Calculated properties

r2SCAN run on an O vacancy with added F near the interface of amorphous SiO2 on amorphous InGaZnO4 (model 2), 1.3 Å into the amorphous InGaZnO4 from interface 2 (remark: one site in one model; shallow levels aren't counted) finished: stable charge state across the a-InGaZnO4 band gap = 1 e